Compound & Symmetry & Case & Functional & Result \\
\hline
hexagonal Ti$_2$PtAl$_3$ & P6$_3$/mmc, No. 194 & (0001) in-plane biaxial strain of +1% & DFT-PBEsol & lattice constant a 5.193 Å; lattice constant c 8.011 Å; density 6.598 g/cm³; mean distance to the nearest neighbour 2.637 Å; shortest distance from Pt to its first shell of neighbours 2.525 Å; longest distance from Pt to its first shell of neighbours 2.525 Å \\
LaY3Zn3Ga & R3m & R3m order with 50% unlike pairs & r2SCAN+rVV10+SOC & density of states within about 0.4 eV of the Fermi level 0.761 states/eV per atom \\